According to GGA-PBEsol, polar Pca2₁ ZrO₂ containing La on 12.5% of cation sites together with compensating O-site vacancies on 3.12% of O sites (0 GPa, Zr₂₈La₄O₆₂ quasirandom supercell, single configuration, single domain, 1-axis on the long axis, 3-axis on the polarization vector as defined from cubic fluorite) (remark: not checked against measurements; the polar phase is strongly distorted) has a piezoelectric stress constant e31 of -0.02 C m⁻², a piezoelectric stress constant e32 of -0.61 C m⁻², a piezoelectric stress constant e15 of 0.16 C m⁻² and a piezoelectric stress constant e24 of 0.81 C m⁻².
According to GGA-PBEsol, polar orthorhombic (Pca21) ZrO2 with Al on 6.25% of the cation sites and compensating vacancies on 1.56% of the O sites ((111) film at +2% biaxial strain, one quasi-random Zr30Al2O63 cell, single domain, axis 1 the long one and 3 along the polarization as counted from fluorite) (remark: not checked against measurements) has a piezoelectric stress constant e31 of -3.22 C m⁻², a piezoelectric stress constant e32 of -3.26 C m⁻², a piezoelectric stress constant e15 of -0.60 C m⁻² and a piezoelectric stress constant e24 of 0.94 C m⁻².
According to LDA, Gd,Ge-codoped polar orthorhombic (Pca2_1) ZrO₂ with Gd on 6.25% and Ge on 3.12% of the cation sites and compensating vacancies on 1.56% of the O sites (0 GPa, Zr₂₉Gd₂GeO₆₃ quasirandom supercell, single configuration, single domain, 1-axis on the long axis, 3-axis on the polarization vector as defined from cubic fluorite) (remark: not checked against measurements) has a piezoelectric stress constant e31 of -0.73 C m⁻², a piezoelectric stress constant e32 of -1.54 C m⁻², a piezoelectric stress constant e15 of 0.05 C m⁻² and a piezoelectric stress constant e24 of 0.70 C m⁻².
At the HSE06 level, Sr-doped ferroelectric ZrO₂ (Pca21, 6.25% cation substitution, 3.12% of O sites vacant for charge compensation) with dopants filling adjacent (001) cation planes one after another (stress-free Zr₃₀Sr₂O₆₂ cell, monodomain, 1 = long axis, 3 = polarization direction with fluorite as the nonpolar reference) (remark: not checked against measurements) shows a piezoelectric stress constant e31 of -1.10 C m⁻², a piezoelectric stress constant e32 of -2.00 C m⁻², a piezoelectric stress constant e15 of -0.24 C m⁻² and a piezoelectric stress constant e24 of 0.57 C m⁻².
According to LDA, polar orthorhombic (Pca21) HfO2 with Gd on 12.5% of the cation sites, Si on 6.25% of the cation sites and compensating vacancies on 3.12% of the O sites (stress-free, one quasi-random Hf26Gd4Si2O62 cell, single domain, axis 1 the long one and 3 along the polarization as counted from fluorite) (remark: not checked against measurements; the polar phase is strongly distorted) has a piezoelectric stress constant e31 of -1.47 C m⁻², a piezoelectric stress constant e32 of -1.37 C m⁻², a piezoelectric stress constant e15 of -0.03 C m⁻² and a piezoelectric stress constant e24 of 0.73 C m⁻².
At the r²SCAN level, polar Pca2₁ ZrO₂ containing Yb on 12.5% of cation sites together with compensating O-site vacancies on 3.12% of O sites (0 GPa, Zr₂₈Yb₄O₆₂ quasirandom supercell, single configuration, single domain, 1-axis on the long axis, 3-axis on the polarization vector as defined from cubic fluorite) (remark: not checked against measurements) shows a piezoelectric stress constant e31 of -0.06 C m⁻², a piezoelectric stress constant e32 of -1.31 C m⁻², a piezoelectric stress constant e15 of -0.04 C m⁻² and a piezoelectric stress constant e24 of 1.00 C m⁻².
According to r2SCAN+rVV10, polar Pca2₁ ZrO₂ containing Al on 18.8% of cation sites together with compensating O-site vacancies on 4.69% of O sites (0 GPa, Zr₂₆Al₆O₆₁ quasirandom supercell, single configuration, single domain, 1-axis on the long axis, 3-axis on the polarization vector as defined from cubic fluorite) (remark: not checked against measurements; the polar phase is strongly distorted) has a piezoelectric stress constant e31 of -0.08 C m⁻², a piezoelectric stress constant e32 of -0.99 C m⁻², a piezoelectric stress constant e15 of 0.07 C m⁻² and a piezoelectric stress constant e24 of 1.17 C m⁻².
At the LDA level, polar Pca2₁ Hf₀.₅Zr₀.₅O₂ containing Ba on 6.25% of cation sites together with compensating O-site vacancies on 3.12% of O sites (biaxially strained (-2%) (001) film, one Hf₁₅Zr₁₅Ba₂O₆₂ special quasi-random supercell, monodomain state, direction 1 the long axis and direction 3 the polar axis, with P measured from fluorite) (remark: not checked against measurements) shows a piezoelectric stress constant e31 of -0.69 C m⁻², a piezoelectric stress constant e32 of -1.99 C m⁻², a piezoelectric stress constant e15 of -0.01 C m⁻² and a piezoelectric stress constant e24 of 0.63 C m⁻².